DFT results

formula  space group  case  functional  remark  result
ZrSiO4  I41/amd  vacancy of Si next to interstitial H, charge -3, C1 but nearly Cs symmetry, local vibrational mode: the only one, mainly a stretch of O-H  r2SCAN meta-GGA  -  harmonic wavenumber 3457 cm-1; harmonic wavenumber with deuterium substituted for the hydrogen atom of the defect 2518 cm-1; harmonic frequency ω with an O atom 0.98 Å away from the defect's H labeled as ¹⁸O instead of ¹⁶O 3446 cm-1
H/AlN(0001)  -  reaction InCH3(g) → InCH3* (adsorption of a growth species), H on three top atoms in four, 1.00 nm² cell  RPBE//r2SCAN+rVV10  not checked against measurements  adsorption energy E_ads (negative if bound) -1.86 eV
hydroxylated (101) face of α-cristobalite SiO2 with 4.9 OH nm⁻² present as single silanols  -  band of the O-H stretch of weakly hydrogen-bonded OH bonded to Al and Si (one mode per cell) at the reacting site after the step O-SiMe3* + AlMe2(OiPr) → O-AlMe(OiPr)* + SiMe4 (earlier: SiMe3(NMe2) binds at O-H and loses NMe2 as HNMe2), 1.6 nm² cell  r2SCAN+rVV10  the product may have lower forms  average bond length for the stretching mode 0.974 Å; longitudinal interatomic force constant (Cartesian IFC) of the bond 44.7 eV/Å²; H-bond contact distance between H and O 2.40 Å
CuAl2  I4/mcm  Ru-N pair (Ru on Cu's site and interstitial N), θ phase structure, 96-site supercell, 3.84 Å apart, sharing 1 host neighbour, N beside 4 Al  RPBE on rescaled r2SCAN geometries  not checked against measurements  binding energy (positive for attraction) 0.099 eV